Simulation summary

r²SCAN gives the Cu-O pair (Cu on Ir's site and O off-centre on a vacant Ir site) in Ir [Fm-3m] (108-site supercell, 3.34 Å apart, on lattice sites 3.85 Å apart, sharing 2 host neighbours, O beside 3 Ir) a shortest O-Ir interatomic distance of 2.00 Å and an offset Δr(O) from the lattice site of 1.11 Å.